Simulation summary

Compound; Symmetry; Case; Method; Remark; Isotropic part of the ²⁹Si hyperfine tensor [MHz]; A_dip(²⁹Si) (A∥ = A_iso + 2A_dip) [MHz]
diamond cubic Si; -; substitutional N atom paired with a substitutional Ge atom, charge 0, spin 1/2, about C3v symmetry, nucleus: Si with 4 Si at 2.35 to 2.36 Å, 5.86 Å from the atom with the most spin, mean of 3 alike; r2SCAN on HSE06 geometries; "sensitive to the k-mesh; the isotropic part lacks core polarization"; -20.3; -2.15
beta-Si3N4; -; Sb substituting for Si, charge 0, spin 1/2, about Cs symmetry, nucleus: Si with 4 N at 1.67 to 1.74 Å, 3.07 Å from the atom with the most spin, mean of 2 alike; PBEsol on HSE06 geometries; "this charge is never the stable one; the isotropic part lacks core polarization"; -8.06; -2.48
4H-SiC; P63mc; interstitial O, 4H polytype, charge +1, spin 1/2, about Cs symmetry, nucleus: Si with 1 O at 1.76 Å and 3 C at 1.83 to 1.86 Å, 2.55 Å from the atom with the most spin, mean of 2 alike; DD-PBE0 on HSE06 geometries; the isotropic part lacks core polarization; -23.4; -1.78
alpha-quartz SiO2; P3_221; C substituting for O, charge 0, spin 1, about C1 symmetry, nucleus: Si with 3 O at 1.61 to 1.62 Å and 1 C at 1.79 Å, 1.79 Å from the atom with the most spin, the higher in isotropic coupling's size of 2 such; r2SCAN on HSE06 geometries; the isotropic part lacks core polarization; 36.5; 1.97
sinoite (Si2N2O); -; vacancy on the O sublattice paired with a vacancy on the O sublattice, charge -1, spin 1/2, about Cs symmetry, nucleus: Si with 3 N at 1.76 to 1.83 Å and 1 Si at 2.44 Å, with the most spin, mean of 2 alike; PBEsol on HSE06 geometries; the isotropic part lacks core polarization; 0.42; -10.2
zinc blende Si0.5Ge0.5; F-43m; vacancy on the Si sublattice paired with C substituting for Si, an ordered alloy, charge +1, spin 1/2, about Cs symmetry, nucleus: Si with 4 Ge at 2.40 to 2.41 Å, 6.12 Å from the atom with the most spin, mean of 2 alike; r2SCAN on HSE06 geometries; "sensitive to the k-mesh; the isotropic part lacks core polarization"; -10.2; -1.76